We ran r2SCAN meta-GGA on BaNbS₃ (No. 28) and found that its largest local moment is 0.25 μ_B, its magnetization is 0.03 T, its magnitude of the spin polarisation of the Fermi-level density of states is 0.0 % and its energy gain of the FM state over the most stable alternative spin configuration is 0.0 meV per magnetic atom.
When Sr2RuH6 (Fm-3m) is calculated with r2SCAN meta-GGA, the ρ is 4.29 g/cm^3, the ΔE vs. competing phases is -260 meV/atom and the cohesive energy per atom is 3.36 eV per atom. Experiment gives it a density of 4.25 g/cm³ (fluorite-type metal lattice).
We ran HSE06 hybrid DFT on BaPbP2S6 (Pc) and found that its computed band-gap energy is 3.24 eV.
When MnO (No. 119) is calculated with HSE06 hybrid DFT, the computed lowest direct bandgap is 1.93 eV and the ρ is 4.50 g/cm^3. In the lab, MnO (Fm-3m) shows a density of 5.4 g/cm³ (298 K).
We ran DFT (PBE) on LiFeP (No. 129) and found that its volume is 13.3 Å3/atom.
We ran r²SCAN+U+rVV10 on RbMnBr₃ (No. 194) and found that its magnetic moment is 0.00 μ_B/atom.
When Tl₂HgHfSe₄ (No. 121) is calculated with r²SCAN+rVV10, the volume is 27.7 Å3/atom.
We ran r2SCAN meta-GGA on U₄SeS (No. 187) and found that its volume is 20.3 Å3/atom.
We ran r2SCAN meta-GGA on Be₂(CO₃)F₂ (No. 35) and found that its formation enthalpy is -2.59 eV per atom.
We ran r²SCAN+U on Cs2CoO3 (Cmce) and found that its computed lowest direct bandgap is 1.79 eV.
We ran r2SCAN meta-GGA on BaZnSb₂ (No. 129) and found that its magnetic moment is 0.00 μ_B/atom.
We ran r²SCAN+U fit to orders on Rb₂MgCrF₆ (No. 123) (transition: Néel) and found that its Weiss constant from a fit to ordered spin states is -20 K.